First-principles data

[PBEsol] KAl3(SO4)2(OH)6 (space group No. 166): computed least direct gap = 6.12 eV